compound  symmetry  system  method  remark  result
the reaction CH3N(CH2)CCHN(CH2)CH2* → CH3N(CH)CCHN(CH2)CH2* + H* on Ni-terminated δ-Ni2Si(100) (axes b < a < c)  -  -  RPBE//rev-vdW-DF2  not checked against measurements  reaction energy (each species adsorbed separately) 0.13 eV
gaseous PdOBr  -  name: bromooxopalladium  ωB97X-D3(BJ)  -  Pd-O distance 1.756 Å; Pd-Br distance 2.367 Å; Br-Pd-O angle 180 degrees
gaseous TaI3⁺  -  doublet, cation of: tantalum triiodide  ωB97X-D3(BJ)  -  zero-point energy 0.056 eV
ZrNi2Si2  #139  J ∥ [1-10] on (110), single crystal, Fuchs-Sondheimer-type diffuse surfaces with p = 0  r2SCAN + a Boltzmann size-effect model  not checked against measurements; its bulk resistivity comes from a calculation that missed its lab check  square-wire resistivity at 295 K (5 nm wide) 35.2 μΩ cm; square-wire resistivity at 295 K (10 nm wide) 26.1 μΩ cm; square-wire resistivity at 295 K (20 nm wide) 21.0 μΩ cm